Simulation summary

| compound | case | functional | remark | result |
|---|---|---|---|---|
| hexagonal BN | B_N–Mg_B pair, at the measured lattice, charge +3 | r2SCAN | such values missed their lab check | initial-state N 1s binding-energy shift from the perfect crystal (one atom 1.6 Å from the defect's centre) 3.40 eV; initial-state N 1s binding-energy shift from the perfect crystal (one atom 1.7 Å from the defect's centre) 3.40 eV; initial-state N 1s binding-energy shift from the perfect crystal (mean over 2 atoms 2.7 Å from the defect's centre, the lower in value of 2 sorts there) 3.04 eV; initial-state N 1s binding-energy shift from the perfect crystal (one atom 2.7 Å from the defect's centre, the higher in value of 2 sorts there) 4.43 eV; initial-state N 1s binding-energy shift from the perfect crystal (one atom 3.2 Å from the defect's centre) 3.09 eV |
| w-AlN | O_N–Zr_Al pair, charge -2 | r2SCAN | such values missed their lab check | initial-state N 1s binding-energy shift from the perfect crystal (one atom 2.5 Å from the defect's centre) -1.23 eV; initial-state N 1s binding-energy shift from the perfect crystal (one atom 2.7 Å from the defect's centre) -0.81 eV; initial-state N 1s binding-energy shift from the perfect crystal (one atom 3.0 Å from the defect's centre, the lower in value of 2 sorts there) -1.64 eV; initial-state N 1s binding-energy shift from the perfect crystal (mean over 2 atoms 3.0 Å from the defect's centre, the higher in value of 2 sorts there) -0.97 eV; initial-state N 1s binding-energy shift from the perfect crystal (one atom 3.2 Å from the defect's centre) -1.57 eV; initial-state N 1s binding-energy shift from the perfect crystal (one atom 3.4 Å from the defect's centre) -1.10 eV |
| beta-Si3N4 | Hf_Si–Mg_Si pair, charge -2 | r2SCAN | such values missed their lab check | initial-state N 1s binding-energy shift from the perfect crystal (one atom 1.2 Å from the defect's centre) -2.92 eV; initial-state N 1s binding-energy shift from the perfect crystal (one atom 1.8 Å from the defect's centre) -1.75 eV; initial-state N 1s binding-energy shift from the perfect crystal (mean over 2 atoms 2.7 Å from the defect's centre) -1.73 eV; initial-state Si 2p binding-energy shift from the perfect crystal (one atom 2.8 Å from the defect's centre) -1.66 eV; initial-state N 1s binding-energy shift from the perfect crystal (mean over 2 atoms 2.9 Å from the defect's centre) -2.58 eV; initial-state Si 2p binding-energy shift from the perfect crystal (mean over 2 atoms 3.2 Å from the defect's centre) -1.39 eV |